| compound | space group | functional | remark | mixing enthalpy with respect to P-31m GeBiTe3 and P-31m GeBiSe3 [meV per atom] |
|---|---|---|---|---|
| monoclinic Bi2 Ge2 Se5 Te1 | No. 8 | HSE06+D3(BJ) | doubtful: it includes the strain energy of another functional's geometry | 3.386 |